Calculated properties

According to r2SCAN, Co_Pt in PtZn₃ (Pm-3m, #221) (1 in 8) has a density of states within about 0.4 eV of the Fermi energy of 0.338 states/eV per atom.
At the PBEsol level, the (100) surface of Rb2GeBr2I2 (I4/mmm) (13.6 Å film) shows a computed Eg^dir of 1.338 eV.
At the r2SCAN level, a BeHgZnS₃(100) slab (Imm2, #44) (5.6 Å film) shows a conduction band minimum below the vacuum level of 4.04 eV.
At the r2SCAN level, the (100) surface of Ti5MoCu2 (I4/mmm) (6.7 Å film) shows a mean distance to the closest neighbouring atom of 2.618 angstrom, a slab thickness between the outermost nuclei of 4.643 angstrom and a minimum nearest-neighbour distance of 2.572 angstrom.
At the LDA level, a two-dimensional (2D) nanosheet of GeBiSbTe₄ shows a conduction band minimum below the vacuum level of 4.47 eV.
At the r2SCAN level, a Ca₅Ag₄Zn(101) slab (P4/mmm, #123) (3.6 Å film) shows a mean distance to the closest neighbouring atom of 2.898 angstrom, a slab thickness between the outermost nuclei of 3.470 angstrom and a minimum nearest-neighbour distance of 2.567 angstrom.
According to r²SCAN+SOC, a Pt₄Ag(0001) slab (R-3m, #166) (11.6 Å film) has a density of states within about 0.2 eV of the Fermi energy of 1.435 states/eV per atom.
According to BEEF-vdW, Cd4ZrSc3Bi4 (I-42m) has a density of states within about 0.4 eV of the Fermi energy of 0.604 states/eV per atom and a mixing energy relative to CdScBi and CdZrBi in the P4/nmm structure of 16.53 meV/atom.
According to HSE06, Cs₂KRhCl₆ (Fm-3m, #225) has a computed maximum gap around the Fermi energy of 3.431 eV and a computed energy separation between the highest filled and lowest empty states of 3.431 eV.
According to HSE06, Xeᵢ⁰ in Cu₂HfSSe₂ (P-1, #2) (24-atom cell) has a computed maximum gap around the Fermi energy of 0.729 eV and a computed energy separation between the highest filled and lowest empty states of 0.722 eV.
At the HSE06 level, K₂AuAgO₄ (Pm, #6) shows a cell parameter a of 5.921 angstrom, a lattice constant b of 4.368 angstrom and a c lattice constant of 12.06 angstrom.
At the r2SCAN level, a La₃FeAl₃Si₂(10-10) slab (P-62m, #189) (18.3 Å film) shows a mean distance to the closest neighbouring atom of 2.680 angstrom, a slab thickness between the outermost nuclei of 17.14 angstrom and a minimum nearest-neighbour distance of 2.382 angstrom.
According to HSE06, V_Te⁰ (site 4 of 4) in ordered Mg₀.₁₂₅Cd₀.₈₇₅Te (Fmm2, #42) (32-atom cell) has a mean outward NN displacement Δr around the defect of -0.293 angstrom and a max. displacement of host atoms of 1.084 angstrom.
According to HSE06, CaMg₄Pd₂ (P4₂/mnm, #136) has a density of states within about 0.4 eV of the Fermi energy of 0.368 states/eV per atom.
According to r2SCAN, Sc4AlInSe2 (P2/m) has a computed band-gap energy of 0.00 eV.
At the PBEsol level, the (100) surface of TiPd7 (I4/mmm) (3.9 Å film) shows a computed band-gap energy of 0.00 eV.
According to r²SCAN+rVV10, Cu substituting for Si in 1T-SiTe2 (P-3m1) (1 in 9) has a substitution energy of 0.13 eV.
According to optB88-vdW, a V₅Si(010) slab (Cmmm, #65) (6.1 Å film) has a computed band-gap energy of 0.00 eV.
According to PBEsol+D3(BJ), a corundum-type indium sulfide(10-10) slab (7.6 Å film) (remark: doubtful: it includes the strain energy of another functional's geometry) has a surface energy per unit area of 0.71 J/m².
According to PBEsol, Zr2Zn3 (Cmcm) has a density of states within about 0.2 eV of the Fermi energy of 0.987 states/eV per atom, a GH of 45.98 GPa, a Young's modulus (Voigt–Reuss–Hill average) of 121.1 GPa, a Poisson's ratio νH in the Hill approximation of 0.317, a speed of sound (longitudinal, polycrystalline) of 4.853 km s⁻¹ and an isotropic aggregate VS of 2.512 km s⁻¹.
At the LDA level, a two-dimensional (2D) nanosheet of MnS₂ (manganese disulfide) (R-3m, #166) (1 layer) shows a workfunction of 6.02 eV.
At the HSE06 level, a Ni₃Ge₄(001) slab (C2/m, #12) (9.3 Å film) shows a workfunction of 4.49 eV.
At the r2SCAN level, K2Cu3Se4O12 (P-1) shows a highest spin moment of any atom of 0.707 μ_B.
At the TM level, a film, in (001) orientation, of MgZrSn (about 8 Å thick (on the ordered crystal's own axes), with Pb for the outermost Sn) shows a density of states within about 0.2 eV of the Fermi energy of 0.741 states/eV per atom.